DFT results

Within r2SCAN+rVV10, a two-dimensional crystal of CoTeBr [Pmmn] (1 monolayer) is found to have a cleavage energy of 0.31 J/m².

A two-dimensional crystal of ScTeI [Pmmn] (N = 2 layers) was studied in r2SCAN+D3(BJ), where its cleavage energy equals 0.25 J/m².